Calculated properties

Crystal & Symmetry & Method & Result \\
\hline
SrCo2Zn9 & I41/amd & r²SCAN & DOS at EF 0.44 per eV per atom \\
VFeNiSi & F-43m & r²SCAN & calculated electronic band gap 0.00 eV \\
TiPt12Sn3 & P4/mmm & r²SCAN & mean Bader basin volume V_Bader of Ti 8.8 Å3; mean Bader basin volume V_Bader of Pt 17.2 Å3; mean Bader basin volume V_Bader of Sn 13.6 Å3 \\
Sr2Pd3CuGa4 & P-4m2 & r²SCAN & mean Bader basin volume V_Bader of Sr 18.4 Å3; mean Bader basin volume V_Bader of Pd 23.8 Å3; mean Bader basin volume V_Bader of Cu 17.5 Å3; mean Bader basin volume V_Bader of Ga 17.8 Å3 \\
Cs6IBr5 & C2/m & r2SCAN+rVV10 & calculated electronic band gap 4.59 eV \\
Hf2Ti4Ga3N3 & C2/c & r²SCAN & Hf 5d orbital occupancy per atom 2.7; Hf 5d-band center vs. EF (occupied states) -3.16 eV; Ti 3d orbital occupancy per atom 2.7; Ti 3d-band center vs. EF (occupied states) -2.64 eV; Ga 4s orbital occupancy per atom 1.1; Ga 4s-band center vs. EF (occupied states) -6.72 eV \\
BaYCoMnO5 & P4mm & r2SCAN+U & electric field gradient Vzz at Ba 11.1 ×10²¹ V/m²; asymmetry parameter η of the Ba EFG tensor 0.11; magnitude of e²qQ/h at the Ba site 63.6 MHz; Ba NQR frequency ν_NQR (highest line) 31.9 MHz; electric field gradient Vzz at Y -0.58 ×10²¹ V/m²; asymmetry parameter η of the Y EFG tensor 0.47 \\
Ca3Pd7In2 & R-3m & r²SCAN & hyperbolic spectral bandwidth Δ(ħω) 0.00 eV; average interband ε₂ between 800 and 2500 nm 41 \\